First-principles data

| Crystal | System | Theory | Remark | Shortest Ge-Se distance (Ge with 5 neighbors) [Å] | Longest Ge-Se distance (Ge with 5 neighbors) [Å] |
|---|---|---|---|---|---|
| an SnS-type monolayer of GeSe | at +4% strain along the zigzag axis with the other axis held, relaxed from a polar start | r2SCAN+rVV10 | not checked against measurements | 2.51 | 3.51 |